DFT results

1. Au₅InGe [P4/mmm, #123]: DFT (r2SCAN) lattice constant a 4.367 Å, lattice constant c 6.908 Å, density 14.78 g/cm³, mean distance to the nearest neighbour 2.730 Å
2. Li₂CdSnBr₆ [R3, #146]: DFT (r2SCAN) elastic constant C13 18.14 GPa, elastic constant C33 38.76 GPa, elastic constant C44 10.71 GPa, Poisson's ratio (Hill average) 0.329, longitudinal speed of sound in a polycrystal 2.991 km/s, transverse speed of sound in a polycrystal 1.510 km/s
3. MgCuO₂ [P4/mmm, #123]: DFT (r2SCAN) density of states within about 0.2 eV of the Fermi level 0.172 states/eV per atom, mean Fermi velocity 6.614 10⁵ m/s
4. Ca2NI [P63/mmc], at 0.5 GPa: hybrid DFT (HSE06) calculated smallest direct gap 3.504 eV
5. BaPbTe₂ [R3m, #160]: DFT (r2SCAN) hole mass (harmonic mean over directions) 1.038 m_e
6. In2Se [P-3m1]: MS2 density of states within about 0.2 eV of the Fermi level 0.308 states/eV per atom, mean Fermi velocity 8.517 10⁵ m/s
7. Ti5V3 [P4/mmm]: DFT (r2SCAN) formation energy 0.13 eV per atom
8. 1T-PtSe2 [P-3m1], +1.5% shear strain between [11-20] and [0001]: r2SCAN+D3(BJ) density of states within about 0.2 eV of the Fermi level 0.141 states/eV per atom, energy relative to the unstrained cell 0.402 meV/atom, shear stress 0.408 GPa
9. MgCN₂ [R3̄m, #166]: G0W0+BSE binding energy of the lowest direct exciton 1.479 eV, refractive index at 589 nm with excitons 1.806
10. Ba2SrCaTe4 [P2/m]: DFT-PBEsol hole mass (harmonic mean over directions) 0.344 m_e, shear modulus (Hill average) 19.91 GPa, Young's modulus (Hill average) 50.17 GPa, Poisson's ratio (Hill average) 0.260, longitudinal speed of sound in a polycrystal 3.488 km/s
11. Rb₂InBiCl₆ [R3, #146]: DFT (r2SCAN) formation energy -1.59 eV per atom
12. HfPtS₂Se₂ [C2/m, #12]: DFT (r2SCAN) hole mass (harmonic mean over directions) 0.320 m_e